Q: What does r²SCAN give for Li4Sr2CaAs4 (Immm, #71)?
A: The formation energy is -1.12 eV/atom.